First-principles data

Compound & Symmetry & Theory & Remark & ΔE (vs. Cm phase) [meV per atom] \\
\hline
GeSi & P6$_3$/mmc & PBEsol+SOC & doubtful: it includes the strain energy of another functional's geometry & 243.2 \\